Computed values

With PBEsol, we obtain for Ca2TiSnO6 (P4/mmm) (at 3 GPa) (remark: doubtful) a mean electron effective mass of 0.63 electron masses. Calculations on ordered Ga0.75Al0.25N (Pm) (-1.2% uniaxial strain along [010]) with vdW-DF-C09 yield a mean electron effective mass of 0.21 electron masses. With LAK, we obtain for KBiHf2S6 (P4/mmm) a mean electron effective mass of 0.37 electron masses. With PBE, we obtain for ordered ZnS0.5Se0.5 (P-4m2) (-1.5% biaxial strain in the (110) plane) a mean electron effective mass of 0.13 electron masses. With PBE+D4, we obtain for ordered GaTe0.25Se0.25S0.5 (R3m) a mean electron effective mass of 0.13 electron masses. With GFN1-xTB (tight binding), we obtain for AlB4N3As2 (Cm) (remark: doubtful: it relaxed to a cell whose proportions differ from the given one's by over 8%) a mean electron effective mass of 0.97 electron masses. Calculations on tungstenite (tungsten disulphide) (P63/mmc) (+3% biaxial strain in the (0001) plane, other dimensions held) with r2SCAN+rVV10 yield a mean electron effective mass of 0.40 electron masses. With PBE+D3, we obtain for Al2CS (R3m) (-3.6% biaxial strain in the (0001) plane) a mean electron effective mass of 0.32 electron masses. With PBEsol, we obtain for a two-dimensional structure of arsenous chloride a mean electron effective mass of 0.65 electron masses. With PBEsol, we obtain for La2ScAlO6 (P4/mmm) (on the lattice of La2LuAlO6) a mean electron effective mass of 0.61 electron masses. With PBE+D3(BJ), we obtain for ordered GaTe0.5Se0.5 (P-6m2) (-2% biaxial strain in the (0001) plane) (remark: doubtful) a mean electron effective mass of 0.10 electron masses. With optB88-vdW, we obtain for stannous oxide (Cmce) a mean electron effective mass of 0.31 electron masses. Calculations on ordered Ge0.5Si0.5O2 (Imm2) (at 7.5 GPa) with r²SCAN yield a mean electron effective mass of 0.58 electron masses. Calculations on AlB4N5 (R3m) with r2SCAN+D4 yield a mean electron effective mass of 0.50 electron masses. With r²SCAN, we obtain for silicon dioxide (P6222) (-1% biaxial strain in the (10-10) plane) a mean electron effective mass of 0.53 electron masses. Experimentally, SiO2 (amorphous) has an electron mass of 0.5 m_e (film, tunnelling effective mass, thermally grown thin oxide, Fowler-Nordheim tunnelling). Calculations on InGaSTe (Pmn21) (+3% uniaxial strain along [100], other dimensions held) with PBEsol (remark: doubtful) yield a mean electron effective mass of 0.40 electron masses.